{"formula": "tetragonal Pd5GaP", "sg": "P4/mmm", "xc": "rMS-RPBEl", "N(E) within ~0.2 eV of EF [states/eV per atom]": 0.112}
{"formula": "BaCaAuSb", "sg": "F-43m", "xc": "r2SCAN meta-GGA", "average electron effective mass [m₀]": 0.17}